Computed values

According to r²SCAN, tetragonal WO3 (space group P4/ncc) (remark: doubtful) has a reflectivity at 589 nm of 25.40 % and an imaginary part of the refractive index at 589 nm of 0.144.
At the r²SCAN level, Sc3Sb2Te (space group C2/m) (Immm order) shows a V/N of 25.6 Å3/atom.
According to r²SCAN, InAu3Cu3Ag (space group P-6m2) has a unit-cell parameter a of 5.737 Å, a cell parameter along the c axis of 4.473 Å, a ρ_calc of 13.08 g cm⁻³, a mean distance to the closest neighbouring atom of 2.774 Å, a smallest first-neighbour distance of gold of 2.764 Å and a d_max from Au to its first coordination shell of 2.951 Å.
According to GGA-PBEsol, PdCo2CrN (space group P4/mmm) (+1.6% uniaxial strain along [001]) has a magnetization M of 0.87 μ_B/atom.